Calculated properties

DFT (PBEsol) gives tetragonal Ga3Ir4Ge (P4/mmm) an electronic density of states near the Fermi level (within about 0.2 eV) of 0.621 states/eV per atom.
DFT (PBEsol) predicts that tetragonal GaZn2Ti (P4/mmm) (lattice parameters set to VZn2Ga values) has a (ρλ)_ab of 12.64 10⁻¹⁶ Ω m² and a c-axis resistivity–mean free path product of 17.01 10⁻¹⁶ Ω m².
PBEsol on HSE06 bands with spin–orbit coupling predicts that rhombohedral GaScN2 (R-3m) (under 5 GPa pressure) has an isotropically averaged electron mobility μe at 300 K of 290.9 cm²/(V s), an electron mobility (⊥ c, 300 K) of 282.8 cm²/(V s), a c-axis component of the electron mobility tensor at 300 K of 307.2 cm²/(V s), a μh (300 K, directional average) of 119.0 cm²/(V s), a hole drift mobility μp (⊥ c, T = 300 K) of 51.67 cm²/(V s) and a μh (∥ c, 300 K) of 253.6 cm²/(V s).
HSE06 hybrid DFT gives HgPbF6 (R-3) a calculated minimum direct energy gap of 2.932 eV.